DFT results

Stillinger-Weber (force field) run on Zn2HgTe3 (space group #5) (remark: doubtful) finished: K0 = 69 GPa
PBEsol run on PbAg2SiS2Se2 (space group #42) finished: K0 = 50 GPa
PET-OMat-S (machine-learned potential) run on ScAlSi (space group I4/mmm) finished: K0 = 94 GPa
HSE06 run on MnIrPtAu (space group Pmmm) (remark: not the ground state) finished: K0 = 202 GPa
MACE-MPA-0 (machine-learned potential) run on Ti4N2PSe (space group #187) finished: K0 = 195 GPa
PBEsol run on GaYCaSi (space group #38) finished: K0 = 65 GPa
r²SCAN run on Mo2LaSi2C (space group #123) finished: K0 = 174 GPa
PBEsol run on TaNb2HfC4 (space group #47) finished: K0 = 308 GPa
PET-OMat-S (machine-learned potential) run on Al6RuIrTi (space group #99) finished: K0 = 104 GPa
PET-OMat-S (machine-learned potential) run on Ru5Ta (space group #65) finished: K0 = 265 GPa
PET-MAD-S 1.6 (machine-learned potential) run on Al2GaB2N5 (space group #160) finished: K0 = 243 GPa
PBEsol run on AgPt2Pd2Ba (space group #44) finished: K0 = 125 GPa